Simulation summary

Cs2AuSn2 [No. 15] by r2SCAN meta-GGA => total magnetic moment per atom 0.0 μB per atom
Na2AuAs [No. 63] by r2SCAN+rVV10 => calculated E_P at the smallest direct gap 0.73 eV, calculated offset of the absorption edge above E_g 0.32 eV
Li3Al4 [No. 115] by r2SCAN meta-GGA => calculated density 1.74 g/cm^3, atomization energy per atom 2.85 eV/atom, total density of states (TDOS) at E_F 0.219 per eV per atom
Li2TeCl6 [No. 136] by HSE06 hybrid DFT => calculated smallest direct band-gap energy E_g,dir 3.39 eV
PbI2 [No. 194] by HSE06 hybrid DFT => calculated smallest direct band-gap energy E_g,dir 3.00 eV; vs measured: PbI2 (2H, P-3m1): band gap = 2.55 eV (single crystal, 4.5 K, extrapolated from n = 2, 3 exciton lines, E perpendicular to c, exciton series limit)
ZnHCl [No. 19] by G0W0 from r2SCAN (with r2SCAN's spin-orbit coupling added) => smallest direct bandgap in single-shot GW (G₀W₀) with spin–orbit effects 7.19 eV, calculated G0W0+SOC direct–fundamental gap difference 0.19 eV
NaGeBr3 [R-3] by PBEsol, harmonic => PBEsol frequency of the lowest zone-center optical mode (imaginary given as negative) 40 cm-1, GGA-PBEsol frequency of the top Gamma-point phonon excluding the LO shift 191 cm-1, lowest cell-doubling zone-boundary phonon frequency from PBEsol (imaginary frequencies given as negative) 18 cm-1, PBEsol minimum phonon frequency ω_min (negative if imaginary, otherwise set to 0) 0 cm-1, maximum lattice vibrational frequency at the PBEsol level 208 cm-1, PBEsol mean phonon frequency ⟨ω⟩ 97 cm-1
RaPb2Cl6 [No. 164] by r2SCAN+rVV10 => calculated density 5.20 g/cm^3, formation energy ΔE_cp relative to the most competing phases 40 meV/atom, atomization energy per atom 3.68 eV/atom